First-principles data

[r²SCAN] In2PtZr [P4/mmm]: lattice constant a = 3.275 Å, lattice constant c = 7.388 Å, density = 10.81 g/cm³, mean distance to the nearest neighbour = 2.898 Å, mean distance from Pt to its 8 nearest neighbours = 2.829 Å
[PBEsol] ordered ZnS0.6Se0.4 [C2]: lattice constant a = 12.21 Å, lattice constant b = 5.466 Å, lattice constant c = 8.639 Å, density = 4.728 g/cm³, mean distance to the nearest neighbour = 2.343 Å, β of the conventional cell = 135.0 °
[r²SCAN] GaRhSr2 [R3m]: lattice constant a = 4.293 Å, lattice constant c = 24.78 Å, density = 4.381 g/cm³, mean distance to the nearest neighbour = 2.869 Å, shortest distance between two atoms = 2.479 Å
[PBEsol] Ge2Si5C [P3m1], In substituting for Si (site 3 of 5), 1 in 20: lattice constant a = 3.712 Å, lattice constant c = 12.48 Å, mean distance from the doped site to its 4 nearest neighbours = 2.520 Å, change in volume per atom = 1.371 %
[r²SCAN] Sc2SnS4 [P4/mmm], N substituting for S (next to 4 Sc and 2 Sn), 6.25% N: lattice constant a = 5.230 Å, lattice constant c = 5.266 Å, mean distance from the doped site to its 6 nearest neighbours = 2.402 Å, change in volume per atom = -3.637 %
[PBEsol] Fe2Si [P-3m1], Si-site As (AsSi), site fraction 1/12: lattice constant a = 3.892 Å, lattice constant c = 4.793 Å, mean distance from the doped site to its 8 nearest neighbours = 2.384 Å, change in volume per atom = 0.802 %
[r²SCAN] wurtzite BP: lattice constant a = 3.188 Å, lattice constant c = 5.290 Å
[HSE06] H2FePO5 [C2/c], Mn substituting for Fe, 1 in 4 (remark: not the ground state): lattice constant a = 6.708 Å, lattice constant b = 7.768 Å, lattice constant c = 7.450 Å, mean distance from the doped site to its 6 nearest neighbours = 2.050 Å, change in volume per atom = 0.589 %
[r²SCAN] Pt2Nb [Immm], Nb-site Cd (CdNb), site fraction 1/9: lattice constant a = 2.835 Å, lattice constant b = 3.941 Å, lattice constant c = 8.548 Å, mean distance from the doped site to its 12 nearest neighbours = 2.844 Å, change in volume per atom = 0.602 %
[r²SCAN] Co7Ge3Si [P3m1], Cu substituting for Co (next to 6 Co, 2 Ge and 3 Si), 1 in 21: lattice constant a = 3.920 Å, lattice constant c = 9.961 Å, mean distance from the doped site to its 11 nearest neighbours = 2.502 Å, change in volume per atom = 0.325 %
[PBEsol] Cu3FeS4 [I-42m], Sb substituting for Fe, 1 in 4: lattice constant a = 5.191 Å, lattice constant c = 10.27 Å, mean distance from the doped site to its 4 nearest neighbours = 2.422 Å, change in volume per atom = 3.216 %
[PBEsol] Sn6GaIn8 [R-3], In-site Si (SiIn) (13-fold site), site fraction 1/16: lattice constant a = 8.387 Å, lattice constant c = 18.91 Å, mean distance from the doped site to its 13 nearest neighbours = 3.333 Å, change in volume per atom = -1.359 %
[r²SCAN] ZnCu2Au [P4/mmm]: lattice constant a = 3.799 Å, lattice constant c = 3.750 Å
[r²SCAN] hexagonal InGaO3 [P63/mmc], Sc substituting for Ga, 1 in 6: lattice constant a = 3.337 Å, lattice constant c = 12.14 Å, mean distance from the doped site to its 5 nearest neighbours = 2.036 Å, change in volume per atom = 1.813 %
[r²SCAN] Pd3Pt4Ru [I4/mmm]: lattice constant a = 3.886 Å, lattice constant c = 15.77 Å
[r²SCAN] AlIn2As2Sb [Cm], As-site Se (SeAs) (site 2 of 4), 25% Se doping: lattice constant a = 22.53 Å, lattice constant b = 4.396 Å, lattice constant c = 7.597 Å, mean distance from the doped site to its 4 nearest neighbours = 2.722 Å, change in volume per atom = 3.158 %
[r²SCAN] Han purple (CuBaSi2O6) [I4/mmm]: lattice constant a = 7.116 Å, lattice constant c = 10.97 Å
[r²SCAN] MgPb3Sn2S6 [P3m1], Ge substituting for Pb (site 1 of 3), 1 in 9: lattice constant a = 4.078 Å, lattice constant c = 20.45 Å, mean distance from the doped site to its 6 nearest neighbours = 2.880 Å, change in volume per atom = 0.257 %
[r²SCAN] Al16Ir7Ti6 [Fm-3m], Ti-site Na (NaTi), site fraction 1/6: lattice constant a = 12.13 Å, mean distance from the doped site to its 16 nearest neighbours = 3.129 Å, change in volume per atom = 1.182 %
[r²SCAN] WC-type HfS, S-site O (OS), site fraction 1/18: lattice constant a = 3.375 Å, lattice constant c = 3.418 Å, mean distance from the doped site to its 6 nearest neighbours = 2.510 Å, change in volume per atom = -1.546 %
[r²SCAN] Zr3Mg [R-3m]: lattice constant a = 3.214 Å, lattice constant c = 31.35 Å, density = 5.293 g/cm³, mean distance to the nearest neighbour = 3.167 Å, shortest distance between two atoms = 3.152 Å
[r2SCAN+D3(BJ)] rhombohedral Bi2Se3, Se-site I (ISe) (3-fold site), site fraction 1/21: lattice constant a = 4.187 Å, lattice constant c = 29.45 Å, mean distance from the doped site to its 3 nearest neighbours = 3.198 Å, change in volume per atom = 2.336 %
[r²SCAN] RhCa2 [Fm-3m]: lattice constant a = 6.879 Å
[r²SCAN] AuKRbP [P21/m], Au-site Pb (PbAu), site fraction 1/8: lattice constant a = 6.270 Å, lattice constant b = 6.151 Å, lattice constant c = 6.502 Å, mean distance from the doped site to its 2 nearest neighbours = 2.747 Å, change in volume per atom = 1.232 %